DFT results

| compound | method | interatomic distance from silicon to the iodine atom of the leaving ligand in the reactant [Å] | total bond order to the leaving ligand (Wiberg-Mayer analysis) | relaxed force constant of the cleaved bond, before cleavage [N/m] | net Bader charge on the leaving group in the reactant [e] | electronic bond dissociation energy without fragment relaxation [kJ mol⁻¹] |
|---|---|---|---|---|---|---|
| the gas-phase reaction SiI(NMe2)3 → Si(NMe2)3 + I | PBE0-D3(BJ) | 2.524 | 0.76 | 125 | -0.67 | 381 |
| gas-phase reaction SiI(OMe)3 → Si(OMe)3 + I | PBE0-D3(BJ) | 2.460 | 0.86 | 166 | -0.65 | 380 |